Hf3S2Te4 (#156), I replacing Te (ITe) (site 1 of 4), 1 of 16 replaced by r2SCAN+D3(BJ) → cell length a 3.844 angstrom, unit-cell parameter c 19.57 angstrom, average bond length at the dopant site (3 nearest neighbors) 2.941 angstrom, volume change per atom -0.280 %
zirconium iridium platinum silicide (Zr2Ir3PtSi4) (#115) by r²SCAN → cell length a 3.966 angstrom, unit-cell parameter c 10.03 angstrom
GeSi2 (#194), Ga replacing Ge (GaGe), 1 of 12 replaced by r²SCAN → cell length a 3.871 angstrom, unit-cell parameter c 19.34 angstrom, average bond length at the dopant site (4 nearest neighbors) 2.407 angstrom, volume change per atom -0.030 %
intermetallic Y2RuCo (#123) by r²SCAN (remark: doubtful: the cells may be in different spin or electronic states, so their differences needn't come from the stated change) → cell length a 4.755 angstrom, unit-cell parameter c 3.367 angstrom
GaB5P6 (#156), O replacing P (OP) (site 2 of 6), 5.56% O-doped by r²SCAN → cell length a 3.214 angstrom, unit-cell parameter c 16.84 angstrom, average bond length at the dopant site (3 nearest neighbors) 1.646 angstrom, volume change per atom -2.724 %
PtCo2Cu2Al5 (C2/m) by r²SCAN → cell length a 11.95 angstrom, b 4.000 angstrom, unit-cell parameter c 6.664 angstrom, volumetric mass density 7.082 g cm⁻³, mean nearest-neighbor separation 2.435 angstrom, ∠(a, c) of the conventional cell 122.2 degrees
Fe5Co3 (P4/mmm), Ga substituting for Co (site 1 of 2), 1 in 12 by PBEsol → cell length a 5.622 angstrom, unit-cell parameter c 2.804 angstrom, average bond length at the dopant site (8 nearest neighbors) 2.474 angstrom, volume change per atom 0.531 %
cesium magnesium thallium telluride (CsMgTlTe2) (#12) by r²SCAN → cell length a 19.42 angstrom, b 4.718 angstrom, unit-cell parameter c 10.35 angstrom, volumetric mass density 4.974 g cm⁻³, mean nearest-neighbor separation 3.094 angstrom, ∠(a, c) of the conventional cell 119.6 degrees
Ga4N3P (#121), C replacing N (CN) (site 2 of 2), 8.33% C-doped by r²SCAN → cell length a 4.747 angstrom, unit-cell parameter c 9.510 angstrom, average bond length at the dopant site (4 nearest neighbors) 2.001 angstrom, volume change per atom 0.418 %
ordered In0.2Al0.8P0.6Sb0.4 (#8), As replacing P (AsP) (site 3 of 3), 1 of 9 replaced by r²SCAN → cell length a 13.58 angstrom, b 4.139 angstrom, unit-cell parameter c 10.12 angstrom, average bond length at the dopant site (4 nearest neighbors) 2.482 angstrom, volume change per atom 0.756 %
calcium platinum bismuth oxide (Ca4PtBiO) (#107), N replacing O (NO), 1 of 5 replaced by r²SCAN → cell length a 4.649 angstrom, unit-cell parameter c 15.96 angstrom, average bond length at the dopant site (5 nearest neighbors) 2.353 angstrom, volume change per atom 0.348 %
Ga2Al3BN6 (#146) by HSE06 → cell length a 5.267 angstrom, unit-cell parameter c 14.70 angstrom